First-principles data

PET-MAD-S 1.6 (machine-learned potential) gives the (001) surface of LiAlO2 (space group P41212) (4.7 Å film) a γ_surf of 1.82 J/m^2. PBEsol predicts that the SnBi (100) surface (space group No. 119) (t_film = 18.6 Å) (remark: doubtful) has a γ_surf of 0.34 J/m^2.